Simulation summary

Formula; Space group; Case; Method; Result
C6Cl2N2S4; P21/c; +1.2% biaxial strain in the (001) plane; HSE06+D3; maximum first-shell bond length around chlorine 1.702 Å
MnO3Cl; Cmc21; at 2 GPa; HSE06+D3; "maximum first-shell bond length around chlorine 2.068 Å; volumetric strain -15.52 %"